Computed values

1. α-cristobalite SiO2(101) surface with a single-silanol density of 4.9 nm⁻², reaction O-H* + AlMe2(OiPr) → O-AlMe(OiPr)* + CH4 (first ligand exchange), slab model with a 1.63 nm² lateral cell: HSE06-D3(BJ)//r2SCAN+rVV10 (remark: not checked against measurements) adsorption energy before reaction, E(adsorbed) − E(separated) -1.63 eV, reaction energy after desorption of the gaseous product, relative to the separated reactants -3.13 eV, pre-desorption reaction energy, from separated reactants to adsorbed products -3.31 eV, product desorption energy 0.18 eV
2. chlorine-covered silicon (001)-2×1 surface with its in-plane lattice parameter changed by −3.0%, reaction H2(g) + Cl* → H* + HCl(g) (exchange with a surface group; the two bonds swap partners) at a surface Si atom, slab model with a 2.22 nm² lateral cell: r2SCAN+rVV10 (remark: not checked against measurements) adsorption energy before reaction, E(adsorbed) − E(separated) -0.03 eV, reaction energy after desorption of the gaseous product, relative to the separated reactants 0.74 eV, pre-desorption reaction energy, from separated reactants to adsorbed products 0.58 eV, product desorption energy 0.16 eV